Computed values

## In2CdSe4 (C2)
MACE-MPA-0 (machine-learned potential) results
energy relative to the I-42m order: -3.087 meV/atom

## Cu2HgSiTe4 (C2)
LDA results
energy relative to the I-42m order: 16.20 meV/atom